DFT results

Q: What does HSE06 give for CaLa6Te8 (space group Fm-3m)?
A: The calculated energy band gap is 0.00 eV.

Task: estimate the HSE06 result for Na3ScNp2S6 (space group C2/m).
Answer: calculated energy band gap 1.31 eV